r2SCAN predicts that NiAl₃(010) surface in Pnma, orthorhombic (outermost layer Al, subsurface NiAl) has a work function Φ of 3.9 eV.

r2SCAN predicts that SrPtSbO₆(101̄1) surface in P312, trigonal (outermost layer O, subsurface O and Sb) has a work function Φ of 6.3 eV.

r2SCAN gives U₂N₂Se(0001) surface in P3̄m1, trigonal (outermost layer U, subsurface N) a work function Φ of 2.6 eV.

r2SCAN gives Zr₅Ge₄(110) surface in P4₁2₁2, tetragonal (outermost layer half a plane of Zr, subsurface 2 Ge) a work function Φ of 3.5 eV.

r2SCAN+rVV10 predicts that ordered In₀.₇₅Al₀.₂₅Sb(101) surface in I4̄2m, tetragonal (outermost layer Sb, subsurface In) has a work function Φ of 4.6 eV.

r2SCAN gives the (100) surface of NdCu4Al8 in I4/mmm (ending in NdAl4 over Al) a work function Φ of 3.9 eV.

r2SCAN predicts that Zr₂Ni₂Sn(110) surface in P4/mbm, tetragonal (outermost layer 2 Sn, subsurface Zr) has a work function Φ of 4.7 eV.

r2SCAN predicts that Pt₃Sb(001) surface in I4/mmm, tetragonal (outermost layer half a plane of Sb, subsurface 2 Pt) has a work function Φ of 4.9 eV.

r2SCAN predicts that BaMgGe(101) surface in P4/nmm, tetragonal (outermost layer Ba, subsurface Mg) has a work function Φ of 1.8 eV.

r2SCAN gives the (001) surface of NbCoRuPt in Pmmm (ending in NbRu over CoPt) a work function Φ of 4.9 eV.

r2SCAN gives RhIn₃(111) surface in P4₂/mnm, tetragonal (outermost layer 2 In, subsurface Rh) a work function Φ of 4.3 eV.

r2SCAN predicts that Ce₄Tm₁₁S₂₂(001) surface in C2/m, monoclinic (outermost layer S, subsurface S and Tm) has a work function Φ of 3.6 eV.